Calculations on one impact of a neutral 25 eV He atom on W(100) without adsorbates (impacting along the normal, in-plane distances 1.16 Å and 1.63 Å from two uppermost W atoms, at 0 K) with r2SCAN molecular dynamics (remark: one trajectory, not a mean) yield a maximum depth d_max of He below the topmost host atom (negative above it) of 8.50 Å, a r_min(projectile–W) over the trajectory of 1.04 Å and an energy of the most energetic W recoil in the target of 1.71 eV.